Formula  Space group  Case  Functional  Remark  Result
ZrCoBi  F-43m  free holes  HSE06 + spin-orbit coupling  -  Seebeck coefficient at 300 K (doping 1e+18 per cm³) 526 μV/K; Seebeck coefficient at 300 K (doping 1e+19 per cm³) 330 μV/K; Seebeck coefficient at 300 K (doping 1e+20 per cm³) 154 μV/K; Seebeck coefficient at 300 K (doping 1e+21 per cm³) 74 μV/K
NaZnAs  P4/nmm  CB electrons  HSE06 + spin-orbit coupling  -  Seebeck coefficient at 300 K (doping 1e+18 per cm³) -210 μV/K; Seebeck coefficient at 300 K (doping 1e+19 per cm³) -97 μV/K; Seebeck coefficient at 300 K (doping 1e+20 per cm³) -66 μV/K
Ca5Ta4O15  P-3c1  CB electrons  r²SCAN + spin-orbit coupling  -  Seebeck coefficient at 300 K (doping 1e+18 per cm³) -557 μV/K; Seebeck coefficient at 300 K (doping 1e+19 per cm³) -360 μV/K; Seebeck coefficient at 300 K (doping 1e+20 per cm³) -175 μV/K; Seebeck coefficient at 300 K (doping 1e+21 per cm³) -105 μV/K
YAgO2  P6_3/mmc  CB electrons  HSE06 + spin-orbit coupling  -  Seebeck coefficient at 300 K (doping 1e+21 per cm³) -28 μV/K
In4Se3S  P6_3mc  free holes  HSE06 + spin-orbit coupling  -  Seebeck coefficient at 300 K (doping 1e+19 per cm³) 244 μV/K; Seebeck coefficient at 300 K (doping 1e+21 per cm³) 16 μV/K
SrSb2  P2_1/m  free holes  r²SCAN + spin-orbit coupling  The undoped crystal's own electrons and holes change the coefficient by 10 μV/K or more up to 10¹⁹ per cm³ at 300 K, up to 10²⁰ at 600 K and up to 10²⁰ at 900 K, and the second set's often at heavier doping and lower temperature too. Those values, of which some even have their sign reversed, hang on the gap, and on giving electrons and holes the same relaxation time. r2SCAN usually makes a gap too narrow  Seebeck coefficient at 300 K (doping 1e+18 per cm³) 16 μV/K
Cs2S2O8  P2_1/c  free holes  HSE06 + spin-orbit coupling  The holes are so heavy that they may hop rather than move in bands, which the calculation assumes  Seebeck coefficient at 300 K (doping 1e+18 per cm³) 829 μV/K; Seebeck coefficient at 300 K (doping 1e+19 per cm³) 631 μV/K; Seebeck coefficient at 300 K (doping 1e+20 per cm³) 432 μV/K; Seebeck coefficient at 300 K (doping 1e+21 per cm³) 230 μV/K
La2SiO4(CO3)  P-1  CB electrons  HSE06 + spin-orbit coupling  -  Seebeck coefficient at 300 K (doping 1e+18 per cm³) -663 μV/K; Seebeck coefficient at 300 K (doping 1e+19 per cm³) -465 μV/K; Seebeck coefficient at 300 K (doping 1e+20 per cm³) -269 μV/K; Seebeck coefficient at 300 K (doping 1e+21 per cm³) -88 μV/K
Na2GeS3  P21/c  electrons  HSE06 + spin-orbit coupling  -  Seebeck coefficient at 300 K (doping 1e+21 per cm³) -58 μV/K
CsBeF3  Pnma  free holes  HSE06 + spin-orbit coupling  The holes are so heavy that they may hop rather than move in bands, which the calculation assumes  Seebeck coefficient at 300 K (doping 1e+18 per cm³) 776 μV/K; Seebeck coefficient at 300 K (doping 1e+19 per cm³) 577 μV/K; Seebeck coefficient at 300 K (doping 1e+20 per cm³) 379 μV/K; Seebeck coefficient at 300 K (doping 1e+21 per cm³) 182 μV/K
La4YN5  I4  free holes  HSE06 + spin-orbit coupling  -  Seebeck coefficient at 300 K (doping 1e+18 per cm³) 517 μV/K; Seebeck coefficient at 300 K (doping 1e+19 per cm³) 330 μV/K; Seebeck coefficient at 300 K (doping 1e+20 per cm³) 182 μV/K; Seebeck coefficient at 300 K (doping 1e+21 per cm³) 63 μV/K
Ba3SrGe2  Ibam  free holes  r²SCAN + spin-orbit coupling  The undoped crystal's own electrons and holes change the coefficient by 10 μV/K or more up to 10¹⁹ per cm³ at 300 K, up to 10¹⁹ at 600 K and up to 10²⁰ at 900 K, and the second set's often at heavier doping and lower temperature too. Those values, of which some even have their sign reversed, hang on the gap, and on giving electrons and holes the same relaxation time. r2SCAN usually makes a gap too narrow. HSE06 gives these bands a gap of 0.24 eV  Seebeck coefficient at 300 K (doping 1e+21 per cm³) 28 μV/K
TaPtS5  Cmcm  CB electrons  HSE06 + spin-orbit coupling  -  Seebeck coefficient at 300 K (doping 1e+21 per cm³) -3 μV/K
SrBiSbO6  P-31c  free holes  HSE06 + spin-orbit coupling  The holes are so heavy that they may hop rather than move in bands, which the calculation assumes  Seebeck coefficient at 300 K (doping 1e+18 per cm³) 767 μV/K; Seebeck coefficient at 300 K (doping 1e+19 per cm³) 569 μV/K; Seebeck coefficient at 300 K (doping 1e+20 per cm³) 371 μV/K; Seebeck coefficient at 300 K (doping 1e+21 per cm³) 180 μV/K
HgCdTeS  R3m  electrons  HSE06 + spin-orbit coupling  -  Seebeck coefficient at 300 K (doping 1e+18 per cm³) -89 μV/K; Seebeck coefficient at 300 K (doping 1e+19 per cm³) -56 μV/K
Co2PdNb4Se12  C2/m  CB electrons  r²SCAN + spin-orbit coupling  The undoped crystal's own electrons and holes change the coefficient by 10 μV/K or more up to 10²⁰ per cm³ at 300 K, up to 10²⁰ at 600 K and up to 10²⁰ at 900 K, and the second set's often at heavier doping and lower temperature too. Those values hang on the overlap, and on giving electrons and holes the same relaxation time. r2SCAN can close a real gap  Seebeck coefficient at 300 K (doping 1e+19 per cm³) -29 μV/K; Seebeck coefficient at 300 K (doping 1e+20 per cm³) -43 μV/K
LuNbO4  P2/c  free holes  HSE06 + spin-orbit coupling  -  Seebeck coefficient at 300 K (doping 1e+18 per cm³) 586 μV/K; Seebeck coefficient at 300 K (doping 1e+19 per cm³) 389 μV/K; Seebeck coefficient at 300 K (doping 1e+20 per cm³) 202 μV/K; Seebeck coefficient at 300 K (doping 1e+21 per cm³) 79 μV/K
HgGeSe  C2/m  free holes  r²SCAN + spin-orbit coupling  The undoped crystal's own electrons and holes change the coefficient by 10 μV/K or more up to 10²⁰ per cm³ at 300 K, up to 10²⁰ at 600 K and up to 10²⁰ at 900 K, and the second set's often at heavier doping and lower temperature too. Those values, of which some even have their sign reversed, hang on the overlap, and on giving electrons and holes the same relaxation time. r2SCAN can close a real gap. HSE06 gives these bands no gap  Seebeck coefficient at 300 K (doping 1e+21 per cm³) 8 μV/K
Y3Pd2Si3  Cmcm  free holes  r²SCAN + spin-orbit coupling  The undoped crystal's own electrons and holes change the coefficient by 10 μV/K or more up to 10²¹ per cm³ at 300 K, up to 10²¹ at 600 K and up to 10²¹ at 900 K, and the second set's often at heavier doping and lower temperature too. Those values hang on the overlap, and on giving electrons and holes the same relaxation time. HSE06 gives these bands no gap  Seebeck coefficient at 300 K (doping 1e+21 per cm³) 4 μV/K
LaAuSb  P6_3/mmc  CB electrons  r²SCAN + spin-orbit coupling  The undoped crystal's own electrons and holes change the coefficient by 10 μV/K or more up to 10²⁰ per cm³ at 300 K, up to 10²⁰ at 600 K and up to 10²⁰ at 900 K, and the second set's often at heavier doping and lower temperature too. Those values, of which some even have their sign reversed, hang on the overlap, and on giving electrons and holes the same relaxation time. r2SCAN can close a real gap  Seebeck coefficient at 300 K (doping 1e+18 per cm³) 35 μV/K; Seebeck coefficient at 300 K (doping 1e+19 per cm³) 30 μV/K; Seebeck coefficient at 300 K (doping 1e+20 per cm³) -42 μV/K
Ca4Ni3C5  C2/m  free holes  HSE06 + spin-orbit coupling  -  Seebeck coefficient at 300 K (doping 1e+18 per cm³) 0 μV/K; Seebeck coefficient at 300 K (doping 1e+19 per cm³) 0 μV/K
Sr2CaTe3  P-3m1  free holes  r²SCAN + spin-orbit coupling  -  Seebeck coefficient at 300 K (doping 1e+21 per cm³) 23 μV/K
Ba2MgF6  I4/mmm  CB electrons  HSE06 + spin-orbit coupling  -  Seebeck coefficient at 300 K (doping 1e+18 per cm³) -442 μV/K; Seebeck coefficient at 300 K (doping 1e+19 per cm³) -249 μV/K; Seebeck coefficient at 300 K (doping 1e+20 per cm³) -92 μV/K; Seebeck coefficient at 300 K (doping 1e+21 per cm³) -31 μV/K
PbTe  P6_3/mmc  CB electrons  r²SCAN + spin-orbit coupling  The undoped crystal's own electrons and holes change the coefficient by 10 μV/K or more up to 10¹⁹ per cm³ at 300 K, up to 10²⁰ at 600 K and up to 10²⁰ at 900 K, and the second set's often at heavier doping and lower temperature too. Those values, of which some even have their sign reversed, hang on the overlap, and on giving electrons and holes the same relaxation time. r2SCAN can close a real gap. HSE06 gives these bands no gap  Seebeck coefficient at 300 K (doping 1e+19 per cm³) 3 μV/K